Within r2SCAN+rVV10, Tl2ThSe3 in C2/m is found to have a principal EFG component Vzz at the Th site of -3.21 ×10²¹ V/m², a Th quadrupolar asymmetry parameter ηQ of 0.04, an unsigned quadrupole coupling constant (QCC) of Th of 241 MHz and a highest ν_NQR(Th) of 72.3 MHz. Within r2SCAN+rVV10, C₆H₆N₄ in P2₁/c, No. 14 is found to have an electron density-of-states effective mass of 4.1 m0, a 300 K effective density of conduction-band states NC of 2.1e+20 cm^-3, an energy difference between the first and second conduction bands of 0.15 eV, a hole effective mass of 5.3 m0, a density-of-states mass md* for holes of 6.5 m0 and an effective density of states in the valence band at 300 K of 4.1e+20 cm^-3.